saddle point for the gas-phase MoF6 + N2H4 → Mo(NH2NH)F5 + HF protonolysis reaction, singlet PES / ωB97X-D3(BJ) / length of the developing hydrogen–fluorine bond: 1.01 Å / Mayer's bond order for the nascent hydrogen-fluorine bond: 0.74
NbF5 + SiHCl3 → Nb(SiCl3)F4 + HF silylation transition state in the gas phase, singlet PES / ωB97X-D3(BJ) / length of the developing hydrogen–fluorine bond: 1.12 Å / Mayer's bond order for the nascent hydrogen-fluorine bond: 0.49
the transition state of the gas-phase reaction MoF6 + Si(NH2)(OSiH3)3 → Mo(NHSi(OSiH3)3)F5 + HF, singlet path; second reactant: a molecular model of an amino group on oxide; surface modeled: silicon oxynitride / ωB97X-D3(BJ) / length of the developing hydrogen–fluorine bond: 1.04 Å / Mayer's bond order for the nascent hydrogen-fluorine bond: 0.68
reactant complex (RC) of the protolysis TiF4(g) + H2O2(g) → Ti(OOH)F3(g) + HF(g), spin-zero state / ωB97X-D3(BJ) / d(H–F) for the bond formed by the reaction: 1.94 Å / H-F Mayer bond order (bond formed by the reaction): 0.04
transition state (TS) of HF(g) + cyclo[OSiH2OSiH2OSiH2](g) → HOSiH2OSiH2OSiH2F(g), singlet path; second reactant: a molecular model of a siloxane ring of three Si; surface modeled: silica / ωB97X-D3(BJ) / d(H–F) of the breaking bond: 1.29 Å / MBO(H–F) for the breaking bond: 0.34 / d(Si–O) of the breaking bond: 1.81 Å / MBO(Si–O) for the breaking bond: 0.73 / length of the developing hydrogen–oxygen bond: 1.10 Å / Mayer's bond order for the nascent hydrogen-oxygen bond: 0.59
the reactant complex of the gas-phase protolysis HfF4 + N2H4 → Hf(NH2NH)F3 + HF, singlet / ωB97X-D3(BJ) / d(H–F) for the bond formed by the reaction: 2.15 Å / H-F Mayer bond order (bond formed by the reaction): 0.03
saddle point for the gas-phase SiF4 + N2H4 → SiF3NHNH2 + HF protonolysis reaction, singlet PES / ωB97X-D3(BJ) / length of the developing hydrogen–fluorine bond: 1.14 Å / Mayer's bond order for the nascent hydrogen-fluorine bond: 0.51
GaF3···SiH4 precursor complex on the gas-phase silylation pathway to Ga(SiH3)F2 + HF, spin-zero state / ωB97X-D3(BJ) / d(H–F) for the bond formed by the reaction: 2.71 Å / H-F Mayer bond order (bond formed by the reaction): 0.00
post-reactive complex in the gas-phase reaction of MoF6 with N2H4 to give Mo(NH2NH)F5 and HF, spin-zero state / ωB97X-D3(BJ) / d(H–F) for the bond formed by the reaction: 0.95 Å / H-F Mayer bond order (bond formed by the reaction): 0.89
the gas-phase silylation MoO2F2 + SiH4 → MoO2(SiH3)F + HF / ωB97X-D3(BJ) / r(H–F) for the bond formed in the second product: 0.93 Å / Mayer bond order of the new H-F bond in the second product: 0.97
activated complex in the gas-phase protolytic reaction MoF6 + (CH3)2NNH2 → Mo(CH3N(CH3)NH)F5 + HF, singlet PES / ωB97X-D3(BJ) / length of the developing hydrogen–fluorine bond: 1.21 Å / Mayer's bond order for the nascent hydrogen-fluorine bond: 0.42
the transition state of the gas-phase protolysis TaF5 + HCOOH → Ta(HCOO)F4 + HF, singlet path / ωB97X-D3(BJ) / length of the developing hydrogen–fluorine bond: 0.97 Å / Mayer's bond order for the nascent hydrogen-fluorine bond: 0.83